Crystal  Space group  Case  Method  Remark  Isotropic ¹⁷⁷Hf hyperfine coupling a [MHz]  Axial ¹⁷⁷Hf hyperfine coupling b (A∥ = a + 2b) [MHz]
monoclinic HfO2  P21/c  Ru on Hf's site, charge +2, spin 1, about C1 symmetry, nucleus: Hf with 7 O at 2.03 to 2.23 Å, 3.43 Å from the atom with the most spin  PBEsol on HSE06 geometries  hardly checked against measurements for such a metal; the isotropic part lacks core polarization  5.89  1.06